Vanadium (V, which isn't a vacancy) on Al's site in alpha-Al2O3 (R-3c) (charge -1, spin 3/2, about C3 symmetry, nucleus: Al with 6 O at 1.80 to 2.00 Å, 3.23 Å from the atom with the most spin, mean of 3 alike) was studied in HSE06, where its ²⁷Al C$_{Q}$ equals -4.42 MHz, its asymmetry of the EFG tensor equals 0.63, its integrated spin magnetization in the atom's Voronoi volume equals 0.003 electrons, its s-orbital spin population in the atom's PAW sphere equals 0.001 electrons, its p-orbital spin population in the atom's PAW sphere equals 0.001 electrons and its integrated d spin density inside the atomic PAW sphere equals 0.001 electrons.
Within PBEsol on HSE06 geometries, a defect pair of beryllium incorporated on the aluminum sublattice and zinc incorporated on the aluminum sublattice in wurtzite AlN (P6$_{3}$mc) (charge +1, spin 3/2, about Cs symmetry, nucleus: Al with 4 N at 1.87 to 1.89 Å, 1.89 Å from the atom with the most spin) (remark: a lower, rearranged state exists; a state with opposed spins is lower; the ground state is unsure; not a gapped ground state in this method) is found to have a ²⁷Al C$_{Q}$ of 4.03 MHz and an integrated spin magnetization in the atom's Voronoi volume of 0.001 electrons.